First-principles data

With PBE+D3(BJ), we obtain for W3MoO8 (space group Imm2) a volumetric mass density of 9.305 g/cc, a mean NN distance of 2.037 Å, a unit-cell edge length a of 2.821 Å, a b-axis lattice constant of 20.07 Å, a length of lattice vector c of 4.887 Å and an average distance from O to its 3 nearest neighbors of 2.042 Å.

With DFT-PBEsol, we obtain for TiNaAgO3 (space group C2/c) a volumetric mass density of 4.761 g/cc, a mean NN distance of 2.031 Å, a unit-cell edge length a of 5.577 Å, a b-axis lattice constant of 11.14 Å, a length of lattice vector c of 5.179 Å and an interaxial angle β in the conventional cell of 100.5 degrees.

With DFT-PBEsol, we obtain for Ti4ZrHfN6 (space group Pm) a volumetric mass density of 7.438 g/cc, a mean NN distance of 2.134 Å, a unit-cell edge length a of 5.303 Å, a b-axis lattice constant of 3.063 Å, a length of lattice vector c of 7.493 Å and an interaxial angle β in the conventional cell of 90.10 degrees.

With DFT-PBE, we obtain for ordered Cs0.25Rb0.25Na0.5HO (space group Cm) a volumetric mass density of 2.475 g/cc, a mean NN distance of 1.506 Å, a unit-cell edge length a of 9.101 Å, a b-axis lattice constant of 8.339 Å, a length of lattice vector c of 6.264 Å and an interaxial angle β in the conventional cell of 110.3 degrees.